compound	symmetry	functional	density of electronic states at εF [per eV per atom]
HfTa₂Si₂	P4/mbm	r2SCAN	0.21